DFT results

Compound & Case & Method & Remark & Result \\
\hline
O_i near the a-HfO$_{2}$/a-SiO$_{2}$ interface & 1.3 Å into amorphous HfO$_{2}$ from interface 1, bonded to 3 Hf at charge +1 and to 1 Hf + 1 Si at charge -2 & HISS & one site in one model; the glass itself may hold the carrier; the defect moves or rebonds away from this site; the same calculation in HSE06 missed its lab check & +1/0 trap level above the valence band edge of amorphous HfO$_{2}$ 0.72 eV \\
O_i near the a-HfO$_{2}$/a-Al$_{2}$O$_{3}$ interface & z = 5.8 Å into a-HfO$_{2}$ (z = 0 at interface 1), bonding neighbors: q = +2, 3 Hf + 1 O, and q = -2, 4 Hf & HSE06 hybrid DFT & one site in one model; this method missed its lab check & +2/0 trap level above the valence band edge of amorphous HfO$_{2}$ 1.08 eV; E$_{C}$ − E$_{t}$ (+2/0, a-HfO$_{2}$) 4.47 eV; +2/0 trap level above the valence band edge of amorphous Al$_{2}$O$_{3}$ 1.26 eV; E$_{C}$ − E$_{t}$ (+2/0, a-Al$_{2}$O$_{3}$) 4.18 eV \\